Computed values

| compound | symmetry | method | remark | result |
|---|---|---|---|---|
| Sc4GeSe2 | Cmcm | r²SCAN | - | elongation of the equilibrium morphology 1.04; flatness of the minimum-surface-energy crystal shape 1.15; area fraction of the dominant facet family in the Wulff shape 38 %; mean specific surface energy of the Wulff polyhedron 0.82 J/m2; nanoparticle formation energy (size 5 nm) -1.174 eV per atom; sphericity of the Wulff shape 0.90 |
| TmPt4 | Imma | r²SCAN | - | elongation of the equilibrium morphology 1.02; flatness of the minimum-surface-energy crystal shape 1.04; area fraction of the dominant facet family in the Wulff shape 28 %; mean specific surface energy of the Wulff polyhedron 1.86 J/m2; nanoparticle formation energy (size 5 nm) -0.663 eV per atom; sphericity of the Wulff shape 0.95 |
| Ti4Al2Bi | I4/mmm | r²SCAN | - | elongation of the equilibrium morphology 1; area fraction of the dominant facet family in the Wulff shape 50 %; mean specific surface energy of the Wulff polyhedron 1.04 J/m2 |
| BaGe3 | I4/mmm | r2SCAN+rVV10 | - | elongation of the equilibrium morphology 1.24; flatness of the minimum-surface-energy crystal shape 1; area fraction of the dominant facet family in the Wulff shape 36 %; mean specific surface energy of the Wulff polyhedron 0.71 J/m2; nanoparticle formation energy (size 5 nm) -0.235 eV per atom; sphericity of the Wulff shape 0.97 |
| GaB6 | C2/m | r²SCAN | with most of the surface rearranged | elongation of the equilibrium morphology 1.03; flatness of the minimum-surface-energy crystal shape 2.32; area fraction of the dominant facet family in the Wulff shape 53 %; mean specific surface energy of the Wulff polyhedron 1.07 J/m2; nanoparticle formation energy (size 5 nm) 0.161 eV per atom; sphericity of the Wulff shape 0.79 |
| KSc24Te27 | P-62m | r2SCAN+rVV10 | - | elongation of the equilibrium morphology 1; flatness of the minimum-surface-energy crystal shape 3.23; area fraction of the dominant facet family in the Wulff shape 64 %; mean specific surface energy of the Wulff polyhedron 0.40 J/m2; nanoparticle formation energy (size 5 nm) -1.252 eV per atom; sphericity of the Wulff shape 0.72 |
| β-MnS | - | r2SCAN+rVV10 | - | elongation of the equilibrium morphology 1; flatness of the minimum-surface-energy crystal shape 1; area fraction of the dominant facet family in the Wulff shape 100 %; mean specific surface energy of the Wulff polyhedron 0.78 J/m2; nanoparticle formation energy (size 5 nm) -0.967 eV per atom; sphericity of the Wulff shape 0.90 |
| Mn5Si3-type Y5Si3 | - | r²SCAN | - | elongation of the equilibrium morphology 1; flatness of the minimum-surface-energy crystal shape 1.25; area fraction of the dominant facet family in the Wulff shape 26 %; mean specific surface energy of the Wulff polyhedron 1.31 J/m2; nanoparticle formation energy (size 5 nm) -0.534 eV per atom; sphericity of the Wulff shape 0.97 |
| Sr2Hf3Zn7 | R-3m | r2SCAN+rVV10 | - | elongation of the equilibrium morphology 1; flatness of the minimum-surface-energy crystal shape 3.11; area fraction of the dominant facet family in the Wulff shape 63 %; mean specific surface energy of the Wulff polyhedron 0.78 J/m2; nanoparticle formation energy (size 5 nm) -0.072 eV per atom; sphericity of the Wulff shape 0.73 |
| Zr8Pb3C7 | R-3m | r²SCAN | - | elongation of the equilibrium morphology 1; flatness of the minimum-surface-energy crystal shape 5.24; area fraction of the dominant facet family in the Wulff shape 73 %; mean specific surface energy of the Wulff polyhedron 0.64 J/m2; nanoparticle formation energy (size 5 nm) -0.697 eV per atom; sphericity of the Wulff shape 0.58 |
| Ba6Bi4O | P4/mnc | r2SCAN+rVV10 | - | elongation of the equilibrium morphology 1.09; flatness of the minimum-surface-energy crystal shape 1; mean specific surface energy of the Wulff polyhedron 0.52 J/m2; nanoparticle formation energy (size 5 nm) -1.243 eV per atom; sphericity of the Wulff shape 0.96; {001} Wulff area fraction 0.0 % |
| Ba2LaYPd4 | Pm | r²SCAN | - | elongation of the equilibrium morphology 1.24; flatness of the minimum-surface-energy crystal shape 1.15; area fraction of the dominant facet family in the Wulff shape 29 %; mean specific surface energy of the Wulff polyhedron 0.63 J/m2; nanoparticle formation energy (size 5 nm) -0.580 eV per atom; sphericity of the Wulff shape 0.89 |
| CsLuSc2Zr2N6 | P-3m1 | r²SCAN | - | elongation of the equilibrium morphology 1; area fraction of the dominant facet family in the Wulff shape 96 % |
| Na2La2Mn2AlO10 | I4mm | r²SCAN | with most of the surface rearranged | elongation of the equilibrium morphology 1; flatness of the minimum-surface-energy crystal shape 1.23; area fraction of the dominant facet family in the Wulff shape 36 %; mean specific surface energy of the Wulff polyhedron 0.87 J/m2; nanoparticle formation energy (size 5 nm) -2.531 eV per atom; sphericity of the Wulff shape 0.89 |
| BiIn2O5 | C2/c | r²SCAN | - | elongation of the equilibrium morphology 1.13; flatness of the minimum-surface-energy crystal shape 1.03; area fraction of the dominant facet family in the Wulff shape 34 %; mean specific surface energy of the Wulff polyhedron 0.73 J/m2; nanoparticle formation energy (size 5 nm) -1.381 eV per atom; sphericity of the Wulff shape 0.92 |
| NiPd5 | P4/mmm | r²SCAN | - | elongation of the equilibrium morphology 1; flatness of the minimum-surface-energy crystal shape 1.04; mean specific surface energy of the Wulff polyhedron 1.64 J/m2; nanoparticle formation energy (size 5 nm) 0.175 eV per atom; sphericity of the Wulff shape 0.93 |